Crystal, Space group, Method, ΔEf [eV/atom]
InTaCl3 (indium tantalum chloride), "R-3, rhombohedral", r2SCAN+rVV10, -1.27
intermetallic Cs2Au5In8, "R-3m, rhombohedral", DFT-r2SCAN, -0.29
Ba2N (barium nitride), "P-6m2, hexagonal", rev-vdW-DF2, -0.42
Nd2SnS4 (neodymium tin sulfide), "I-42d, tetragonal", DFT-r2SCAN, -1.78